- Au(001) on KBr(001) (rock salt structure): r2SCAN+rVV10 spacing 3.01 Å
- Ba3O2 (I4_1md): r2SCAN+rVV10 computed least direct gap 0.41 eV
- IrLa6NPt2 (P2_1/c): DFT (r2SCAN) field gradient Vzz (Ir) 6.96 ×10²¹ V/m², field gradient's asymmetry (Ir) 0.76, quadrupole coupling size (Ir) 137 MHz, highest NQR line (Ir) 75.0 MHz
- SmTlZn (P6_3/mmc): DFT (r2SCAN) formation energy -0.43 eV per atom
- Al2Mg2Se3Te2 (P-3m1): r2SCAN+SOC undoped conductivity over relaxation time (900 K) 2.3e-05 ×10¹⁸ per Ω m s
- Cl3STc (P-1): r2SCAN+rVV10 net magnetic moment 0.00 μB per atom
- Mn3Rh4Zn (Pmmm): r2SCAN+SOC magnetic anisotropy constant 0.59 MJ/m³, magnetic anisotropy energy 0.13 meV per magnetic atom
- F5N2Sb (Immm), valence-band holes: HSE06+SOC (remark: The holes are so heavy that they may hop rather than move in bands, which the calculation assumes) Seebeck coefficient at 300 K (doping 1e+18 per cm³) 825 μV/K, Seebeck coefficient at 300 K (doping 1e+19 per cm³) 626 μV/K, Seebeck coefficient at 300 K (doping 1e+20 per cm³) 428 μV/K, Seebeck coefficient at 300 K (doping 1e+21 per cm³) 227 μV/K
- ScHfFeRh (P4mm): DFT (r2SCAN) mean spins by Hirshfeld partitioning (Fe) 0.92 μB
- CdPt2Si (Pmmn): DFT (r2SCAN) field gradient Vzz (Pt) -31.2 ×10²¹ V/m², field gradient's asymmetry (Pt) 0.42
- magnesium metasilicate (MgSiO3) (Pbca), neutral missing silicon atom, 8c position, (x, y, z) = (0.2, 0.03, 0.84), silicon-rich environment: DFT (r2SCAN) unrelaxed formation energy 15.87 eV, change of net moment 2 μB
- cubic CdS(110) with a Bi4Ge3O12(110) overlayer: r2SCAN+rVV10 work of separation 0.51 J/m², interface dipole -0.12 eV
- MgV0.25Al1.75O4 (Fd-3m), random alloy: r2SCAN+U mixing energy 6.6 meV/atom, interaction parameter 0.210 eV per shared site, net spin moment 0.00 μB/atom, density 3.66 g/cm³, volume above Vegard's law 0.1 %
- La2MgNi9 (R3m): r2SCAN+SOC magnetic anisotropy constant -0.17 MJ/m³, magnetic anisotropy energy -0.021 meV per magnetic atom
- AlNiPt2 (I4/mmm): DFT (r2SCAN) states at the Fermi level per eV per atom of its element (Pt 5d) 0.38, states at the Fermi level per eV per atom of its element (Ni 3d) 1.18, states at the Fermi level per eV per atom of its element (Al 3p) 0.18
- C13H10O4 (P-1): r2SCAN+rVV10 shifted to the HSE06 gap Abbe number 5.7
- CaO2Zn (Pna2_1), missing calcium atom, in the growth limit that most favours this defect: r2SCAN with HSE06 band edges formation energy with Fermi level at valence band top (charge +3) 2.05 eV
- Al2As4Ba2Ca (C2/m), lithium replacing calcium: DD-RSH-CAM (remark: further charges may be stable) transition level above valence band (+1/-1) 0.05 eV, transition level below conduction band (+1/-1) 0.86 eV
- AlIrRhY2 (Imm2): DFT (r2SCAN) field gradient Vzz (Ir) -35.6 ×10²¹ V/m², field gradient's asymmetry (Ir) 0.70
- ScCo2IrB (P4/mmm): DFT (r2SCAN) field gradient's asymmetry (Co) 0.19
- ordered In0.25Al0.75As (P-43m), missing indium atom: r2SCAN with HSE06 band edges unpaired electrons (charge -2) 1
- cubic Y2O3 (Ia-3), C on Y's site, site 24d at 0.28 0 0.25: r2SCAN with HSE06 band edges emission width at 300 K (hole capture at charge -2) 0.83 eV
- AlCo6La12 (Im-3): r2SCAN+SOC magnetic anisotropy constant 0.078 MJ/m³, magnetic anisotropy energy 0.043 meV per magnetic atom
- Sr-terminated cubic perovskite-type SrVO3(001)–Rh(111) interface: r2SCAN+rVV10 spacing 3.03 Å